DFT results

NaAlO2 in I-42d by MACE-MPA-0 (machine-learned potential) => ΔEf -2.71 eV atom⁻¹; vs expt.: NaAlO2 (Pna21): formation enthalpy -1133 kJ/mol, or -2.936 eV/atom (298 K)
SnSTe in C2/m, +1.6% biaxial strain in the (100) plane by DFT (LDA) => mean atomic volume 27.0 Å³/atom
ordered Ca₂Ta₀.₅Nb₀.₅N₃ in C2, no. 5 by HISS => mean atomic volume 12.7 Å³/atom
ScHfAu₄ in P4/mmm, no. 123 by AM05 => mean atomic volume 17.8 Å³/atom
Sc₂InN in P6₃/mmc, no. 194 by vdW-DF2 => DOS within ~0.2 eV of EF 0.567 states/eV per atom
IrRu7 in Fm-3m by HSE03 => DOS within ~0.2 eV of EF 0.835 states/eV per atom
ordered GaP₀.₄As₀.₆ in I4̄m2, no. 119 by DFT-r2SCAN (remark: without LO-TO splitting) => top zone-centre optical mode 365 1/cm
ordered HgS₀.₇₅Te₀.₁₂₅Se₀.₁₂₅ in Pm, no. 6 by DFT-PBEsol => mean atomic volume 26.8 Å³/atom
Mn3Ga2Al in Cmmm, +4.5% shear strain between [010] and [001] by mBEEF => DOS within ~0.2 eV of EF 0.469 states/eV per atom, spin polarization ratio near the Fermi energy -37.57 %, highest spin magnetic moment among all atomic sites 2.929 μ_B
NiCu₂Al in I4/mmm, no. 139 by EAM (force field) (remark: doubtful: it relaxed to a cell whose proportions differ from the given one's by over 8%) => mean atomic volume 12.9 Å³/atom
ScAgCuIn in F4̄3m, no. 216 by DFT (LDA) => ΔEf -0.35 eV atom⁻¹
AlSiCN in P3m1, no. 156, -2.4% biaxial strain parallel to (0001) by vdW-DF-cx => theoretical minimum vertical band gap 4.276 eV
ordered AlAs₀.₅P₀.₅ in R3m, no. 160 by B3PW91 => theoretical E_gap 2.51 eV
Hf4C in Pm-3m by DFT-PBEsol (remark: without LO-TO splitting) => top zone-centre optical mode 532 1/cm
In2Au3As5 in R3m by DFT-HSE06 => theoretical E_gap 0.00 eV
BaAlGaB2O7 in R3, +2.4% uniaxial strain along [11-20] by DFT-PBEsol => softest optical mode frequency at q = 0 (negative if unstable) 40.80 1/cm, average high-frequency dielectric constant 2.643, static refractive index n(0) averaged over directions 1.626